Fe (space group Im-3m), shear plane (112), shear direction [-1-11], remaining stresses zero
functional: DFT (PBEsol)
remark: this method missed its lab check; functionals differ widely for this metal
ideal shear strength (ISS) taken as the first peak in true stress: 8.84 GPa
normalized ideal shear strength τ_max/G: 0.098

InP (space group F-43m), relaxed shear on the (111) plane in the [11-2] direction at a fixed hydrostatic pressure of −2 GPa, stress and strain measured from equilibrium at that pressure
functional: DFT (PBEsol)
remark: not checked against measurements; another distortion may set in much earlier
ideal shear strength (ISS) taken as the first peak in true stress: 4.37 GPa
engineering shear strain at peak shear stress: 35 %